Al2In4P3Sb3 [Cm, No. 8], under uniaxial strain of +3.6% in the [100] direction, other dimensions fixed
functional: DFT (r2SCAN)
strain-induced change in total energy: 10.96 meV per atom
stress along the uniaxial loading direction (positive for tension): 3.397 GPa

InCd3 [Immm, No. 71], -1.6% uniaxial deformation along [100]
functional: PET-MAD-S 1.6 (machine-learned potential)
atomic volume: 23.3 Å³/atom